Task: estimate the harmonic transition-state theory on r2SCAN+rVV10//rev-vdW-DF2 result for WCl$_{6}$* → WCl$_{5}$* + Cl* on Si-terminated tetragonal WSi$_{2}$(112) with 6.4 Cl/nm² preadsorbed (A = 1.24 nm²) (remark: the same calculation in rev-vdW-DF2 missed its lab check on clean surfaces' barriers; the layer has a lower arrangement that the search missed; the barrier may be too high, as the path starts above the reactants' lowest state; the surface itself rearranges; the layer rearranges into a higher form than its reference, and a lower one may exist; may include a further rebuilding of the surface; any barrier to entering the layer is left out; may be too fast, as any rise to the separated fragments isn't counted).
Answer: log10 of the reaction probability per collision from the gas (300 °C, if the layer doesn't block it) -0.1

Task: estimate the harmonic transition-state theory on r2SCAN+rVV10//rev-vdW-DF2 result for the elementary step HCOOH* → CHOH* + O* on PF$_{3}$-covered Ru(0001) with 2.9 preadsorbed PF$_{3}$ per nm² (A = 1.02 nm²) (remark: the same calculation in rev-vdW-DF2 missed its lab check on clean surfaces' barriers; any barrier to entering the layer is left out).
Answer: log10 of the reaction probability per collision from the gas (300 °C, if the layer doesn't block it) -1.4

Q: What does harmonic transition-state theory on optB88-vdW//rev-vdW-DF2 give for the formation of RhCl(PF3)* and PF3* from RhCl(PF3)2* on rhodium (211) precovered with NH at an areal density of 7.9 × 10¹⁴ cm⁻² (surface cell area 1.78 nm²) (remark: the same calculation in rev-vdW-DF2 missed its lab check on clean surfaces' barriers; the saddle has no imaginary mode on a rigid slab; may be too fast, as any rise to the separated fragments isn't counted)?
A: The log10 of the reaction probability per collision from the gas (300 °C, if the layer doesn't block it) is 0.0.

Q: What does harmonic transition-state theory on rev-vdW-DF2 give for the reaction H2O* → OH* + H* on Mo(110) precovered with 2.3 (EtCp) per nm² (1.75 nm² cell) (remark: this method missed its lab check on clean surfaces' barriers; any barrier to entering the layer is left out)?
A: The log10 of the reaction probability per collision from the gas (300 °C, if the layer doesn't block it) is -1.1.

Q: What does harmonic transition-state theory on optB88-vdW//rev-vdW-DF2 give for the dissociation of adsorbed Ir(CH$_{2}$CHCH$_{2}$)$_{3}$ into adsorbed Ir(CH$_{2}$CHCH$_{2}$)$_{2}$(CH$_{2}$CCH$_{2}$) and H on H-precovered Ir(211) (5.5 H atoms per nm²) (A = 1.82 nm²) (remark: the same calculation in rev-vdW-DF2 missed its lab check on clean surfaces' barriers; any barrier to entering the layer is left out; may be too fast, as any rise to the separated fragments isn't counted)?
A: The log10 of the reaction probability per collision from the gas (300 °C, if the layer doesn't block it) is 0.0.

Task: estimate the harmonic transition-state theory on RPBE//rev-vdW-DF2 result for H transfer to the surface (Ni(CH$_{2}$CHCH$_{2}$)$_{2}$* → Ni(CH$_{2}$CHCH$_{2}$)(CH$_{2}$CHCH)* + H*) on the Si-terminated NiSi$_{2}$(111) slab with a preadsorbed Ni layer of 15.6 atoms nm⁻² (A = 1.15 nm²) (remark: the barrier may be too low, as DFT didn't follow the whole path; may be too fast, as any rise to the separated fragments isn't counted).
Answer: log10 of the reaction probability per collision from the gas (300 °C) -3.2

Task: estimate the harmonic transition-state theory on r2SCAN+rVV10//rev-vdW-DF2 result for H transfer to the surface (SiH$_{3}$CH$_{3}$* → SiH$_{2}$CH$_{3}$* + H*) on the Si-terminated TaSi$_{2}$(10$\bar{1}$2) slab with a preadsorbed Cl layer of 9.2 atoms nm⁻² (A = 1.53 nm²) (remark: the same calculation in rev-vdW-DF2 missed its lab check on clean surfaces' barriers; the layer has a lower arrangement that the search missed; the surface itself rearranges; the layer rearranges into a higher form than its reference, and a lower one may exist; may include a further rebuilding of the surface; the layer is metastable).
Answer: log10 of the reaction probability per collision from the gas (300 °C, if the layer doesn't block it) -11.3

Q: What does harmonic transition-state theory on rev-vdW-DF2 give for Al(C$_{2}$H$_{5}$)$_{3}$* → Al(C$_{2}$H$_{5}$)$_{2}$* + C$_{2}$H$_{5}$* on the (110) face of RhAl, Al/Rh-terminated, with 3.0 PF$_{3}$ nm⁻² preadsorbed (A = 1.01 nm²) (remark: this method missed its lab check on clean surfaces' barriers; the layer rearranges into a higher form than its reference, and a lower one may exist; may be too fast, as any rise to the separated fragments isn't counted)?
A: The log10 of the reaction probability per collision from the gas (300 °C, if the layer doesn't block it) is -1.1.

Task: estimate the harmonic transition-state theory on RPBE//rev-vdW-DF2 result for the reaction Al(CH3)2Cl* → Al(CH3)2* + Cl* on Al-terminated RuAl(100) precovered with 6.5 CH3 per nm² (1.07 nm² cell) (remark: the saddle has no imaginary mode on a rigid slab; the layer rearranges into a higher form than its reference, and a lower one may exist; may be too fast, as any rise to the separated fragments isn't counted).
Answer: log10 of the reaction probability per collision from the gas (300 °C, if the layer doesn't block it) -31.1

Q: What does harmonic transition-state theory on rev-vdW-DF2 give for iodine transfer to the surface (TiI4* → TiI3* + I*) on Al-terminated Al3Ti(110) with an initial Al adatom density of 17.1 nm⁻² (surface cell area 1.4 nm²) (remark: this method missed its lab check on clean surfaces' barriers; the saddle has no imaginary mode on a rigid slab; may be too fast, as any rise to the separated fragments isn't counted)?
A: The log10 of the reaction probability per collision from the gas (300 °C) is 0.0.

Task: estimate the harmonic transition-state theory on rev-vdW-DF2 result for SiH$_{3}$N(CH$_{3}$)$_{2}$* dissociation to SiH$_{2}$N(CH$_{3}$)$_{2}$* + H* on the Co/Si termination of CoSi(100), Cp-precovered at 1.9 nm⁻² (A = 1.56 nm²) (remark: this method missed its lab check on clean surfaces' barriers; may be too fast, as any rise to the separated fragments isn't counted).
Answer: log10 of the reaction probability per collision from the gas (300 °C, if the layer doesn't block it) 0.0